DFT results

r2SCAN (on a learned potential's structures, which DFT didn't relax again where its forces were small, with any size correction from that potential's own relaxations) predicts that Ti4C2N (space group C2/m) (ion: Cu, by: interstitial, directions: 1) has a Cu interstitial migration barrier of 1.22 eV.
r2SCAN (on a learned potential's structures, which DFT didn't relax again where its forces were small, with any size correction from that potential's own relaxations) predicts that HfTiTaB6 (space group P63/mmc) (ion: Cu, by: interstitial, directions: 1) has a Cu interstitial migration barrier of 1.65 eV.